Computed values

Calculations on the strontium iron oxide SrFe2O6 in P63/mcm with PBEsol (remark: not the ground state) yield a VRH shear modulus G of 45.01 GPa, a VRH Young's modulus of 119.2 GPa, an elastic constant C11 of 205.8 GPa, an elastic constant C12 of 106.6 GPa, an elastic constant C13 of 70.97 GPa and an elastic constant C33 of 141.7 GPa.
With PET-OMat-S (machine-learned potential), we obtain for PbO (plumbous oxide) in Fm-3m a VRH shear modulus G of 35.63 GPa, a VRH Young's modulus of 94.35 GPa, an elastic constant C11 of 155.7 GPa, an elastic constant C12 of 56.07 GPa, an elastic constant C44 of 28.39 GPa and a Poisson's ratio (Voigt–Reuss–Hill average) of 0.324.